Calculated properties

PET-OMat-S (machine-learned potential) predicts that Sn2Si4C3Ge3 (space group Cm) (+2.4% biaxial strain in the (010) plane, other dimensions held) has a strain energy of 13.70 meV per atom and an avg. in-plane stress (+ = tension) of 4.919 GPa. AM05 gives CoPdSi4 (space group R-3m) (-3% uniaxial strain along [0001]) a cell volume per atom of 13.9 Å³/atom. LDA predicts that SiS2-type BeCl2 has a calculated min. direct gap of 6.410 eV. LDA gives GeSi2N4 (space group P21/m) a cell volume per atom of 10.9 Å³/atom. PET-OMat-S (machine-learned potential) predicts that Co7GeSi (space group P3m1) (at 9 GPa) has a cell volume per atom of 10.7 Å³/atom. PBEsol predicts that GaZnInO4 (space group R3m) has a lowest ω_opt(Γ) (< 0 if imaginary) of 86.71 cm-1. RPBE predicts that In6Al2N7Sb (space group Cm) (remark: doubtful) has a near-Fermi-level density of states (DOS, window half-width ≈ 0.4 eV) of 0.095 states/eV per atom. PET-MAD-S 1.6 (machine-learned potential) gives elpasolite Cs2NaYF6 a lowest ω_opt(Γ) (< 0 if imaginary) of 79.39 cm-1. PBEsol gives Ta5Ge3 (space group P63/mcm) a cell volume per atom of 16.4 Å³/atom. PBE gives PbSiCSn (space group R3m) (on the lattice of GeSiCSn) a near-Fermi-level density of states (DOS, window half-width ≈ 0.2 eV) of 0.310 states/eV per atom. PBE predicts that NaNbF3 (space group Pm-3m) (at 12 GPa) has a near-Fermi-level density of states (DOS, window half-width ≈ 0.2 eV) of 0.981 states/eV per atom. PBE gives HfTi3Si4 (space group P21/m) (-1.5% biaxial strain in the (001) plane) a unit-cell edge length a of 6.548 Å, a lattice parameter b of 3.628 Å, a unit-cell parameter c of 10.26 Å, a crystallographic density D_x of 5.920 g/cc, a ⟨d_NN⟩ of 2.495 Å and a shortest center-to-vertex distance in the Si coordination polyhedron of 2.369 Å. PET-OMAD-S (machine-learned potential) predicts that brizziite (NaSbO3) has an arithmetic mean of the Voigt and Reuss shear moduli of 35.23 GPa, an E_Hill of 91.37 GPa, an elastic constant C11 of 196.8 GPa, an elastic constant C12 of 89.73 GPa, an elastic constant C13 of 25.51 GPa and an elastic constant C33 of 85.40 GPa. PBEsol gives Sc3AlN4 (space group R-3m) a unit-cell edge length a of 3.097 Å, a unit-cell parameter c of 30.16 Å, a crystallographic density D_x of 4.333 g/cc, a ⟨d_NN⟩ of 2.174 Å, a shortest center-to-vertex distance in the Al coordination polyhedron of 2.113 Å and a longest Al–neighbour distance in the first coordination sphere of 2.113 Å. r2SCAN predicts that GeSi2O6 (space group C222) has a cell volume per atom of 14.6 Å³/atom. PBE+D3(BJ) gives Ca2SrSnF8 (space group P4mm) a ΔH_f of -3.34 eV per atom.